Computed values

When V_O⁰ (site 3 of 3) in strontium tantalum oxide Sr3Ta2O7 in I4/mmm (24-atom cell, from the pure elements) is calculated with DFT-HSE06 (remark: doubtful: it includes the strain energy of another functional's geometry), the ΔEf is 5.9 eV.